- WS2, doped with 10^20.17 cm⁻³ Nb, grown at 950 °C with anion share 0.6 and 10^−3.5 bar of hydrogen, annealed at 600 °C: r²SCAN (remark: hydrogen from H2 or its compound with the anion, whichever gives it the lower chemical potential; an upper limit) log10 of the compensating charge concentration in cm⁻³ 12